Computed values

* BaCaZnP$_2$ in Cmc2$_1$, (100) face, 4.2 Å film: DFT-HSE06 VBM depth below vacuum 2.91 eV
* LiVF$_6$ in C2/m: DFT-HSE06 average volume per atom 13.7 Å3/atom